Simulation summary

When Mg at the Σ9 (221)[1-10] symmetric tilt grain boundary in fcc Cu (substituting on the most compressed Cu site, one solute atom per 0.77 nm²) is calculated with r2SCAN meta-GGA (remark: this method missed its lab check), the E$_{seg}$ vs. substitutional solute in bulk Cu (E$_{seg}$ < 0: segregation favored) is 0.06 eV.
We ran PBE0-D3(BJ)//ωB97X-D3(BJ) on dissociative electron attachment to gas-phase Ru(CO)$_2$(NH$_3$) producing Ru(CO)(NH$_3$)⁻ and CO (remark: not checked against measurements) and found that its thermochemical onset at 0 K is 1.32 eV.
When Si on Sn's site in free-standing monolayer 1T-SnSe2 is calculated with HSE06 hybrid DFT (remark: such sites, shapes and spins missed their lab check), the N_↑ − N_↓ (q = +2) is 0.0 μB, the nearest-neighbor Si–Se distance in charge state +2 is 2.27 Å, the Bader charge of the Si atom in charge state +2 is 2.23 e, the N_↑ − N_↓ (q = +1) is 1 μB, the nearest-neighbor Si–Se distance in charge state +1 is 2.28 Å and the Bader charge of the Si atom in charge state +1 is 2.24 e.
We ran ωB97X-D3(BJ) on gaseous Nb(O)H2⁻ (triplet, anion of: dihydridooxoniobium) and found that its interatomic distance d(Nb-O) is 1.722 Å, its Nb–H interatomic distance (central atom to ligand) is 1.897 Å, its θ(H–Nb–H) is 125 deg and its H–Nb–O angle is 117 deg.
We ran r2SCAN meta-GGA on Hf-site Cr in m-HfO$_2$ (net spin moment: 2 μB for charge 0, 3 μB for charge -1) (remark: such barriers missed their lab check, and real ones can be far lower) and found that its classical thermal barrier for electron capture from the 1D configuration-coordinate model, starting charge state 0 is 1.17 eV and its Marcus barrier for electron capture in charge state 0 is 1.51 eV.
We ran PBE0-D3(BJ)//ωB97X-D3(BJ) on the gas-phase dissociative ionization e⁻ + As(vinyl)3 → As(vinyl)2 + C2H3⁺ + 2 e⁻ (remark: not checked against measurements) and found that its thermochemical onset at 0 K is 11.45 eV.
When the gas-phase reaction Al(CH3CH(CH2)CH3)Br2 → Al(CH3CH(CH2)CH3)Br + Br is calculated with r2SCAN-D4//PBE0-D3(BJ) (remark: not checked against measurements), the 298 K enthalpy of reaction is 417.1 kJ/mol.
We ran rev-vdW-DF2 on the reaction CH3CH2CHCH2* → CH3CHCHCH2* + H* on Ru(0001) (remark: not checked against measurements) and found that its Δ$_r$E for separately adsorbed species is -0.39 eV.
We ran harmonic transition-state theory on rev-vdW-DF2 on the breakup of surface-bound TiNI2 into surface-bound TiI2 and N fragments on (100)-oriented, N/Ti-terminated TiN (remark: this method missed its lab check on barriers; a much lower path may exist) and found that its base-10 logarithm of the forward reaction rate constant in s⁻¹ at 200 °C is -23.7, its base-10 logarithm of the forward reaction rate constant in s⁻¹ at 300 °C is -17.4, its base-10 logarithm of the forward reaction rate constant in s⁻¹ at 400 °C is -12.9 and its common logarithm of the rate constant of the back reaction in s⁻¹ per site, at 300 °C and unit coverages is 7.1.
When the reaction O-[C4H12NSi]* + WCl5 → O-WCl4* + [C4H12NSi]Cl at a full inhibitor layer of bis(dimethylamino)dimethylsilane (bound by SiMe2(NMe2)2 + H* → SiC4H12N* + C2H7N; 2.1 per nm²) on amorphous SiO$_2$ surface bearing 4.1 OH groups per nm² (supercell area 1.45 nm², p$_{gas}$ = 10 Pa) is calculated with transition-state theory on rev-vdW-DF2//r2SCAN+rVV10 (remark: not checked against measurements; one patch of a glass that a learned potential made; the slab has a lower form; with estimated vibrations), the log10 of the net turnover frequency in s⁻¹ at 250 °C, neglecting competing reactions is -20.1, the log10 of the net turnover frequency in s⁻¹ at 400 °C, neglecting competing reactions is -15.6 and the log10 of the net turnover frequency in s⁻¹ at 550 °C, neglecting competing reactions is -12.8.
When CHCHC adsorbed on Si-terminated ZrSi2(021) (axes c < a < b) is calculated with rev-vdW-DF2, the net atoms-in-molecules (AIM) charge of the adsorbate is -2.17 e, the ΔΦ (after minus before adsorption) at one adsorbate per 0.92 nm² is -0.31 eV and the highest unscaled harmonic adsorbate frequency ω$_{max}$ is 3006 1/cm.
We ran ωB97M-V//ωB97X-D3(BJ) on the gas-phase dissociative ionization e⁻ + ZrCpBr2 → ZrBr2 + Cp⁺ + 2 e⁻ (remark: not checked against measurements) and found that its thermochemical onset at 0 K is 13.13 eV.
We ran ωB97X-D3(BJ) on gaseous TiEt⁺ (triplet, rearranged, cation of: ethyltitanium) and found that its Hirshfeld charge on Ti is 0.93 e and its Hirshfeld spin population on the Ti atom is 1.96.
We ran r2SCAN-D4//ωB97X-D3(BJ) on electron-impact cracking of WBr3 gas to WBr2⁺ + Br + 2e⁻ (remark: not checked against measurements) and found that its thermochemical onset at 0 K is 11.65 eV.
We ran RPBE//rev-vdW-DF2 on the reaction Pt(CH3)2(cod)* → Pt(CH2)(CH3)(cod)* + H* on Si-terminated PtSi(011) (axes b < a < c) (cod: 1,5-cyclooctadiene) (remark: it probably has a faster way to split) and found that its forward activation barrier from the adsorbed reactant is 1.26 eV and its transition-state energy relative to the gas-phase reactant is 1.03 eV.
We ran RPBE//rev-vdW-DF2 on the Br-transfer step from adsorbed SiH$_3$Br to the Mo(111) surface, SiH$_3$Br* → SiH$_3$* + Br* (remark: it probably has a faster way to split; no saddle was found on the path) and found that its energy of the highest point on the proposed path relative to the adsorbed reactant is 0.00 eV and its barrier along the proposed path, relative to the gas-phase reactant is -1.27 eV.
When HfCl4 adsorbed on a full inhibitor layer of butylphosphonic acid (bound by BuPO3H2 + OH* → PC4H10O3* + H2O; 4.5 per nm²) on monoclinic ZrO$_2$($\bar{1}$11), hydroxylated (4.5 bridging OH per nm²) (supercell area 1.33 nm², p$_{gas}$ = 10 Pa) is calculated with transition-state theory on r2SCAN+rVV10 (remark: not checked against measurements; the reference layer relaxed to a lower form; with estimated vibrations), the log10 θ$_{eq}$ of the intact molecule at 250 °C, neglecting reactions is -0.7.
We ran r2SCAN molecular dynamics on the N primary knock-on atom (PKA) in Si$_3$N$_4$ (β-Si$_3$N$_4$ structure, PKA off the threefold axes with 3 Si neighbors, 182-atom supercell, 0 K, recoil direction [0.21 -0.78 0.57 1], 27° from the direction to a bonded neighbor, impact parameter 0.8 Å with the Si atom 1.5 Å ahead, single trajectory, PKA energy 24.8 eV) and found that its time at which the potential energy reaches its maximum is 53.6 fs, its distance of the primary knock-on atom (PKA) from its initial position when the potential energy is highest is 2.37 Å, its N–N distance of closest approach in the simulation cell is 1.34 Å, its d$_{min}$(N–Si) reached in the cell is 1.21 Å and its Si–Si distance of closest approach in the simulation cell is 2.42 Å.
We ran ωB97X-D3(BJ) on NiCl$_2$ + HCl → NiHCl$_3$ (gas phase, oxidative addition) and found that its Hirshfeld charge of Ni in the first reactant is 0.41 e, its r(Cl-H) for the reacting bond of reactant 2 is 1.28 Å, its Mayer bond order of the second reactant's reacting chlorine–hydrogen bond is 0.99 and its q$_{Hirshfeld}$(Cl) in reactant 2 is -0.13 e.
We ran r2SCAN meta-GGA on an O atom (bonded to 2 In and 2 Ga; to 1 In and 2 Ga without the defect; 3.27 Å from the defect) at interstitial H (charge -1; as a hydroxyl; nearest metals Zn at 2.3 Å, Ga at 2.5 Å, Ga at 2.5 Å, Zn at 2.6 Å and Zn at 2.8 Å) in amorphous InGaZnO_x (In/Ga/Zn molar ratio 2/1/2) (remark: such values missed their lab check; a learned potential made the glass; metals trap two of the electrons, and in HSE06 such forms are almost never as stable as charge +1) and found that its NQCC C_Q for ¹⁷O is 4.48 MHz and its EFG tensor asymmetry is 0.87.
When a single vacancy neighboring substitutional vanadium in fcc Al (in the most stable geometry along its diffusion pathway) is calculated with RPBE (remark: the same calculation in PBEsol missed its lab check), the Ω$_{rel}$ is -11.6 Å3.
When Ar on Si's site in MoSi2 (I4/mmm) is calculated with DFT (PBEsol) (remark: not checked against measurements), the defect formation energy relative to the lowest-energy Ar site at the Mo-rich limit where a native defect becomes spontaneous is 0.00 eV, the defect formation energy relative to the lowest-energy Ar site at the Si-rich limit where a native defect becomes spontaneous is 2.25 eV and the formation energy relative to the most stable Ar site, at the midpoint of the chemical potential range is 0.00 eV.
When the etch step *TiCl2 + *Cl → TiCl3(g) (the Ti is an adatom, and takes Cl from the terrace) on Ti(0001) with a terrace Cl density of 0.8 per nm² (in-plane supercell area: 1.19 nm2) is calculated with r2SCAN+rVV10 (remark: not checked against measurements; other bonds change too; r2SCAN+rVV10's magnetism here may be an artefact; the open-shell product is less sure), the max_(i<j) (E$_j$ − E$_i$) along the reaction path, including desorption is 5.04 eV.
We ran ωB97X-D3(BJ) on the reactant complex of the gas-phase protolysis NbF5 + CH3OH → Nb(CH3O)F4 + HF (singlet) and found that its H-F bond distance (bond that forms during the reaction) is 2.32 Å and its Mayer bond order of the H–F bond formed in the reaction is 0.00.